With r²SCAN, we obtain for monoclinic Zn3Ta2O8 (11-1) (space group C2/c) (terminated by 2 O over Zn and ZnTaO) a surface formation energy of 1.02 J/m². Calculations on the (001) surface of CsB3O5 (space group P212121) (ending in half a plane of O over B, half a plane of O, O, Cs, B, B, O, O, O, O, B, B, Cs, O, 2 O, B, B, 2 O and O) with r²SCAN yield a surface formation energy of 0.58 J/m².